DFT results

lead(II) oxide (100) with a PrHg(111) overlayer | r2SCAN+rVV10 with HSE06 band edges (remark: this method failed a lab check: a barrier's change between two metals on one substrate; 4f levels left out) | n-SBH: 0.0426 eV | p-SBH: 2.86 eV